H adsorbed on clean Si(100)-p(2×2) with tilted dimers, 13.5 atoms/nm², removal of one surface atom as SiH3(g), in-plane supercell area: 1.18 nm2 by HSE06//r²SCAN+rVV10 (remark: not checked against measurements; a rebuilt layer, which a real surface needn't reach; an upper bound) → ΔE_rem (minimum over sites found, any ligands supplied by the surface) 3.01 eV